Simulation summary

TASK gives interstitial H near the interface of HfO2 on Si(001) (0.5 Å into the Si from interface 2, the lower (001) face of Si against HfO2, bonded to 1 O at charge +1, bonded to 2 Hf at charge -1) (remark: one site in one model; its depth differs with its charge; the same calculation in HSE06 missed its lab check) a (+1/-1) charge transition level above the Si VBM of 0.75 eV.

rev-vdW-DF2 gives an ordered monolayer of the thiol C8H18S (R-SH → RS* + ½ H2, R = octyl) on pristine Al(111) (3.63 molecules/nm², 1 per cell) a number of gauche defects in the chains of 0 per cell, a mean molecule–substrate bond count of 2 per molecule and an average S–Al bond length (molecule–surface) of 2.45 Å.